Q: What does r2SCAN give for YMg2Co9 (R-3m)?
A: The DOS at E_F is 0.66 per eV per atom.